formula	case	functional	remark	¹⁷O quadrupolar coupling constant C_Q [MHz]
a-InGaZnO₄ cooled at a rate of 270 × 10¹² K/s	O atom (bonded to 1 In and 2 Ga at 1.92 to 2.14 Å), quenched sample no. 2, free of defects	LAK on r2SCAN geometries	such values missed their lab check; a learned potential made the glass; the sign means little, as η is near 1	-3.26